InGaZnO4 quenched into the amorphous state at 270 K ps⁻¹, Ga atom (bonded to 4 O; 3.28 Å from the defect) at interstitial H (charge -1; as a hydroxyl; nearest metals Ga at 2.4 Å, In at 2.6 Å, In at 2.6 Å, Zn at 3.0 Å and Ga at 3.2 Å); r²SCAN (remark: not checked against measurements; a learned potential made the glass; it may ionize in a larger cell; metals trap two of the electrons, and in HSE06 such forms are almost never as stable as charge +1; includes a lasting rearrangement of the glass; without the cell's charged background, about 0.2 eV higher per unit of positive charge; with the core hole its sign may differ); initial-state Ga 1s binding energy relative to the average for gallium in the defect-free film -0.33 eV; Ga 1s binding energy shift without final-state effects, relative to the same atom in the absence of the defect -0.02 eV
amorphous In-Ga-Zn-O (In:Ga:Zn = 1:1:4), Ga atom (bonded to 4 O; 3.49 Å from the defect) at an O vacancy holding one H (charge -1; as H on metal; the missing O was bonded to 1 In and 3 Zn; nearest metals Zn at 1.6 Å, Zn at 1.8 Å, In at 2.0 Å, Zn at 2.1 Å and Zn at 3.5 Å); r²SCAN (remark: not checked against measurements; a learned potential made the glass; it may ionize in a larger cell; metals trap two of the electrons, and in HSE06 such forms are almost never as stable as charge +1; without the cell's charged background, about 0.2 eV higher per unit of positive charge; with the core hole its sign may differ); initial-state Ga 1s binding energy relative to the average for gallium in the defect-free film 0.15 eV; Ga 1s binding energy shift without final-state effects, relative to the same atom in the absence of the defect -0.05 eV
amorphous In-Ga-Zn-O (In:Ga:Zn = 1:3:2), Ga atom (bonded to 4 O; 3.24 Å from the defect) at interstitial H (charge +1; as a hydroxyl; nearest metals Ga at 2.3 Å, Zn at 2.4 Å, Zn at 2.7 Å, Zn at 2.7 Å and Ga at 3.2 Å); r²SCAN (remark: not checked against measurements; a learned potential made the glass; without the cell's charged background, about 0.2 eV higher per unit of positive charge; with the core hole its sign may differ); initial-state Ga 1s binding energy relative to the average for gallium in the defect-free film 0.50 eV; Ga 1s binding energy shift without final-state effects, relative to the same atom in the absence of the defect 0.06 eV
amorphous In-Ga-Zn-O (In:Ga:Zn = 4:2:3), Ga atom (bonded to 5 O; 3.76 Å from the defect) at interstitial H (charge -1; as H on metal; nearest metals In at 1.9 Å, In at 1.9 Å, Zn at 3.5 Å, Zn at 3.5 Å and In at 3.6 Å); r²SCAN (remark: not checked against measurements; a learned potential made the glass; usually not the lowest form at this charge; includes a lasting rearrangement of the glass; without the cell's charged background, about 0.2 eV higher per unit of positive charge; with the core hole its sign may differ); initial-state Ga 1s binding energy relative to the average for gallium in the defect-free film -0.11 eV; Ga 1s binding energy shift without final-state effects, relative to the same atom in the absence of the defect -0.06 eV
amorphous In-Ga-Zn oxide (In:Ga:Zn = 2:2:1), Ga atom (bonded to 4 O; 2.59 Å from the defect) at interstitial H (charge +1; as a hydroxyl; nearest metals Ga at 2.3 Å, Ga at 2.4 Å, Ga at 2.6 Å, Zn at 2.7 Å and In at 2.7 Å); r²SCAN (remark: not checked against measurements; a learned potential made the glass; without the cell's charged background, about 0.2 eV higher per unit of positive charge; with the core hole its sign may differ); initial-state Ga 1s binding energy relative to the average for gallium in the defect-free film 0.14 eV; Ga 1s binding energy shift without final-state effects, relative to the same atom in the absence of the defect 0.16 eV
amorphous In-Ga oxide (In:Ga = 1:2), Ga atom (bonded to 4 O; 3.02 Å from the defect) at an O vacancy holding one H (charge -1; as H on metal; the missing O was bonded to 2 In and 1 Ga; nearest metals Ga at 1.5 Å, In at 2.0 Å, In at 2.4 Å, Ga at 3.0 Å and Ga at 3.4 Å); r²SCAN (remark: not checked against measurements; a learned potential made the glass; metals trap two of the electrons, and in HSE06 such forms are almost never as stable as charge +1; without the cell's charged background, about 0.2 eV higher per unit of positive charge; with the core hole its sign may differ); initial-state Ga 1s binding energy relative to the average for gallium in the defect-free film 0.06 eV; Ga 1s binding energy shift without final-state effects, relative to the same atom in the absence of the defect -0.08 eV
amorphous In-Ga-Zn-O (In:Ga:Zn = 1:2:1), Ga atom (with a share of the trapped electrons; neighbours O at 1.85, 1.88 and 1.95 Å; nearest metal In at 2.53 Å; 1.6 Å from the defect) at an O vacancy holding one H (charge -1; as H on metal; the missing O was bonded to 1 In, 2 Ga and 1 Zn; nearest metals Ga at 1.6 Å, In at 1.8 Å, Ga at 2.1 Å, Zn at 2.6 Å and Zn at 3.6 Å); r²SCAN (remark: not checked against measurements; a learned potential made the glass; metals trap two of the electrons, and in HSE06 such forms are almost never as stable as charge +1; without the cell's charged background, about 0.2 eV higher per unit of positive charge; with the core hole its sign may differ); initial-state Ga 1s binding energy relative to the average for gallium in the defect-free film -0.38 eV; Ga 1s binding energy shift without final-state effects, relative to the same atom in the absence of the defect -0.31 eV
amorphous Ga-Zn oxide (Ga:Zn = 5:1), Ga atom (bonded to 4 O; 3.12 Å from the defect) at interstitial H (charge -1; as H on metal; nearest metals Ga at 1.5 Å, Ga at 1.8 Å, Ga at 3.0 Å, Ga at 3.1 Å and Ga at 3.2 Å); r²SCAN (remark: not checked against measurements; a learned potential made the glass; usually not the lowest form at this charge; without the cell's charged background, about 0.2 eV higher per unit of positive charge; with the core hole its sign may differ); initial-state Ga 1s binding energy relative to the average for gallium in the defect-free film -0.09 eV; Ga 1s binding energy shift without final-state effects, relative to the same atom in the absence of the defect -0.07 eV
a-InGaO (In:Ga = 2:1), Ga atom (neighbours O at 1.83, 1.93, 2.03 and 2.11 Å; H at 1.62 Å; nearest metal In at 3.10 Å; 1.62 Å from the defect) at an O vacancy holding two H (charge 0; as two H on metals; the missing O was bonded to 3 In and 1 Ga; nearest metals Ga at 1.9 Å, In at 2.2 Å, In at 2.3 Å, In at 2.5 Å and In at 3.4 Å); r²SCAN (remark: not checked against measurements; a learned potential made the glass; with the core hole its sign may differ); initial-state Ga 1s binding energy relative to the average for gallium in the defect-free film -0.01 eV; Ga 1s binding energy shift without final-state effects, relative to the same atom in the absence of the defect 0.06 eV
amorphous In-Ga-Zn oxide (In:Ga:Zn = 5:1:3), Ga atom (bonded to 4 O; 3.37 Å from the defect) at an O vacancy (charge +2; the missing O was bonded to 1 Ga and 2 Zn; nearest metals Zn at 2.4 Å, Zn at 2.5 Å, Ga at 2.7 Å, In at 2.9 Å and Ga at 3.4 Å); r²SCAN (remark: not checked against measurements; a learned potential made the glass; without the cell's charged background, about 0.2 eV higher per unit of positive charge; with the core hole its sign may differ); initial-state Ga 1s binding energy relative to the average for gallium in the defect-free film 0.49 eV; Ga 1s binding energy shift without final-state effects, relative to the same atom in the absence of the defect -0.10 eV
amorphous Ga2O3, Ga atom (with a share of the trapped electrons; neighbours O at 1.92, 1.95 and 1.97 Å; nearest metal Ga at 2.36 Å; 2.71 Å from the defect) at an O vacancy holding one H (charge -1; as H on metal; the missing O was bonded to 3 Ga; nearest metals Ga at 1.7 Å, Ga at 1.9 Å, Ga at 2.2 Å, Ga at 2.7 Å and Ga at 3.2 Å); r²SCAN (remark: not checked against measurements; a learned potential made the glass; metals trap two of the electrons, and in HSE06 such forms are almost never as stable as charge +1; without the cell's charged background, about 0.2 eV higher per unit of positive charge; with the core hole its sign may differ); initial-state Ga 1s binding energy relative to the average for gallium in the defect-free film -0.25 eV; Ga 1s binding energy shift without final-state effects, relative to the same atom in the absence of the defect -0.91 eV
amorphous In-Ga-Zn-O (In:Ga:Zn = 2:1:1), Ga atom (bonded to 5 O; to 4 O without the defect; 3.65 Å from the defect) at an O vacancy holding one H (charge +1; as H on metal; the missing O was bonded to 1 In, 1 Ga and 2 Zn; nearest metals In at 1.9 Å, Zn at 2.0 Å, Zn at 2.1 Å, Ga at 2.2 Å and Ga at 3.6 Å); r²SCAN (remark: not checked against measurements; a learned potential made the glass; without the cell's charged background, about 0.2 eV higher per unit of positive charge; with the core hole its sign may differ); initial-state Ga 1s binding energy relative to the average for gallium in the defect-free film 0.21 eV; Ga 1s binding energy shift without final-state effects, relative to the same atom in the absence of the defect 0.31 eV
amorphous In-Ga-Zn oxide (In:Ga:Zn = 1:4:1), Ga atom (neighbours O at 1.90, 1.90 and 1.91 Å; H at 1.56 Å; nearest metal Ga at 2.92 Å; 1.56 Å from the defect) at an O vacancy holding one H (charge -1; as H on metal; the missing O was bonded to 1 In and 2 Ga; nearest metals Ga at 1.4 Å, In at 1.9 Å, Ga at 2.1 Å, In at 3.4 Å and Ga at 3.5 Å); r²SCAN (remark: not checked against measurements; a learned potential made the glass; metals trap two of the electrons, and in HSE06 such forms are almost never as stable as charge +1; without the cell's charged background, about 0.2 eV higher per unit of positive charge; with the core hole its sign may differ); initial-state Ga 1s binding energy relative to the average for gallium in the defect-free film 0.06 eV; Ga 1s binding energy shift without final-state effects, relative to the same atom in the absence of the defect -0.12 eV
a-InGaO (In:Ga = 1:5), Ga atom (bonded to 5 O; 3.76 Å from the defect) at interstitial H (charge -1; as H on metal; nearest metals Ga at 1.6 Å, Ga at 2.6 Å, Ga at 3.1 Å, Ga at 3.2 Å and Ga at 3.3 Å); r²SCAN (remark: not checked against measurements; a learned potential made the glass; usually not the lowest form at this charge; without the cell's charged background, about 0.2 eV higher per unit of positive charge; with the core hole its sign may differ); initial-state Ga 1s binding energy relative to the average for gallium in the defect-free film -0.01 eV; Ga 1s binding energy shift without final-state effects, relative to the same atom in the absence of the defect -0.22 eV
amorphous In-Ga-Zn-O (In:Ga:Zn = 1:3:6), Ga atom (bonded to 5 O; 3.13 Å from the defect) at interstitial H (charge +1; as a hydroxyl; nearest metals Zn at 2.5 Å, Zn at 2.5 Å, Zn at 2.5 Å, In at 2.6 Å and Zn at 3.1 Å); r²SCAN (remark: not checked against measurements; a learned potential made the glass; without the cell's charged background, about 0.2 eV higher per unit of positive charge; with the core hole its sign may differ); initial-state Ga 1s binding energy relative to the average for gallium in the defect-free film 0.14 eV; Ga 1s binding energy shift without final-state effects, relative to the same atom in the absence of the defect 0.15 eV
amorphous In-Ga-Zn-O (In:Ga:Zn = 5:1:6), Ga atom (bonded to 5 O; 3.75 Å from the defect) at an O vacancy holding one H (charge -1; as H on metal; the missing O was bonded to 2 In and 2 Zn; nearest metals Zn at 2.0 Å, Zn at 2.1 Å, In at 2.1 Å, In at 2.3 Å and In at 3.7 Å); r²SCAN (remark: not checked against measurements; a learned potential made the glass; metals trap two of the electrons, and in HSE06 such forms are almost never as stable as charge +1; includes a lasting rearrangement of the glass; without the cell's charged background, about 0.2 eV higher per unit of positive charge; with the core hole its sign may differ); initial-state Ga 1s binding energy relative to the average for gallium in the defect-free film 0.07 eV; Ga 1s binding energy shift without final-state effects, relative to the same atom in the absence of the defect 0.02 eV
a-InGaO (In:Ga = 1:1), Ga atom (bonded to 4 O; 3.81 Å from the defect) at an O vacancy (charge +2; the missing O was bonded to 1 In and 2 Ga; nearest metals Ga at 1.9 Å, In at 2.5 Å, Ga at 2.7 Å, In at 3.4 Å and Ga at 3.5 Å); r²SCAN (remark: not checked against measurements; a learned potential made the glass; includes a lasting rearrangement of the glass; without the cell's charged background, about 0.2 eV higher per unit of positive charge; with the core hole its sign may differ); initial-state Ga 1s binding energy relative to the average for gallium in the defect-free film 0.06 eV; Ga 1s binding energy shift without final-state effects, relative to the same atom in the absence of the defect -0.11 eV
amorphous Ga-Zn oxide (Ga:Zn = 2:1), Ga atom (with a share of the trapped electrons; neighbours O at 1.88, 1.89 and 1.90 Å; nearest metal Ga at 2.42 Å; 3.06 Å from the defect) at an O vacancy holding one H (charge -1; as H on metal; the missing O was bonded to 3 Ga; nearest metals Ga at 1.8 Å, Ga at 2.4 Å, Ga at 2.5 Å, Ga at 2.6 Å and Zn at 3.0 Å); r²SCAN (remark: not checked against measurements; a learned potential made the glass; metals trap two of the electrons, and in HSE06 such forms are almost never as stable as charge +1; without the cell's charged background, about 0.2 eV higher per unit of positive charge; with the core hole its sign may differ); initial-state Ga 1s binding energy relative to the average for gallium in the defect-free film -0.09 eV; Ga 1s binding energy shift without final-state effects, relative to the same atom in the absence of the defect -0.07 eV
amorphous In-Ga-Zn-O (In:Ga:Zn = 1:1:2), Ga atom (bonded to 4 O; 3.44 Å from the defect) at an O vacancy holding one H (charge -1; as H on metal; the missing O was bonded to 1 In and 2 Zn; nearest metals Zn at 1.6 Å, Zn at 1.9 Å, In at 2.0 Å, Zn at 3.0 Å and Zn at 3.1 Å); r²SCAN (remark: not checked against measurements; a learned potential made the glass; it may ionize in a larger cell; metals trap two of the electrons, and in HSE06 such forms are almost never as stable as charge +1; without the cell's charged background, about 0.2 eV higher per unit of positive charge; with the core hole its sign may differ); initial-state Ga 1s binding energy relative to the average for gallium in the defect-free film 0.25 eV; Ga 1s binding energy shift without final-state effects, relative to the same atom in the absence of the defect -0.06 eV
a-GaZnO (Ga:Zn = 1:1), Ga atom (bonded to 4 O; 3.78 Å from the defect) at an O vacancy holding one H (charge -1; as H on metal; the missing O was bonded to 2 Ga and 2 Zn; nearest metals Ga at 1.5 Å, Ga at 1.6 Å, Zn at 1.9 Å, Zn at 2.4 Å and Zn at 2.9 Å); r²SCAN (remark: not checked against measurements; a learned potential made the glass; metals trap two of the electrons, and in HSE06 such forms are almost never as stable as charge +1; without the cell's charged background, about 0.2 eV higher per unit of positive charge; with the core hole its sign may differ); initial-state Ga 1s binding energy relative to the average for gallium in the defect-free film 0.38 eV; Ga 1s binding energy shift without final-state effects, relative to the same atom in the absence of the defect 0.07 eV
amorphous In-Ga-Zn-O (In:Ga:Zn = 2:3:1), Ga atom (bonded to 4 O and 1 H; to 5 O without the defect; 1.92 Å from the defect) at interstitial H (charge -1; as H on metal; nearest metals Ga at 1.5 Å, Ga at 1.9 Å, Ga at 3.1 Å, Ga at 3.6 Å and In at 3.8 Å); r²SCAN (remark: not checked against measurements; a learned potential made the glass; usually not the lowest form at this charge; includes a lasting rearrangement of the glass; without the cell's charged background, about 0.2 eV higher per unit of positive charge; with the core hole its sign may differ); initial-state Ga 1s binding energy relative to the average for gallium in the defect-free film 0.05 eV; Ga 1s binding energy shift without final-state effects, relative to the same atom in the absence of the defect 0.01 eV
amorphous In-Ga-Zn-O (In:Ga:Zn = 4:1:1), Ga atom (bonded to 4 O; 2.81 Å from the defect) at an O vacancy holding two H (charge 0; as two H on metals; the missing O was bonded to 3 In and 1 Ga; nearest metals In at 2.2 Å, In at 2.2 Å, In at 2.2 Å, Ga at 2.3 Å and In at 3.1 Å); r²SCAN (remark: not checked against measurements; a learned potential made the glass; with the core hole its sign may differ); initial-state Ga 1s binding energy relative to the average for gallium in the defect-free film -0.25 eV; Ga 1s binding energy shift without final-state effects, relative to the same atom in the absence of the defect -0.08 eV
amorphous Ga-Zn oxide (Ga:Zn = 1:5), Ga atom (bonded to 4 O; 3.84 Å from the defect) at an O vacancy (charge 0; the missing O was bonded to 1 Ga and 3 Zn; nearest metals Zn at 1.3 Å, Zn at 1.6 Å, Zn at 1.8 Å, Ga at 2.3 Å and Zn at 3.3 Å); r²SCAN (remark: not checked against measurements; a learned potential made the glass; with the core hole its sign may differ); initial-state Ga 1s binding energy relative to the average for gallium in the defect-free film -0.50 eV; Ga 1s binding energy shift without final-state effects, relative to the same atom in the absence of the defect 0.03 eV
amorphous In-Ga-Zn-O (In:Ga:Zn = 3:1:2), Ga atom (neighbours O at 1.83, 1.84, 1.87 and 1.89 Å; nearest metal Ga at 2.78 Å), quenched structure 6, no defects; r²SCAN (remark: not checked against measurements; a learned potential made the glass); initial-state Ga 1s binding energy relative to the average for gallium in the defect-free film 0.08 eV